DFT results

Rb2CdI3Cl in #71 was studied in PET-MAD-S 1.6 (machine-learned potential), where its formation enthalpy equals -1.5 eV per atom.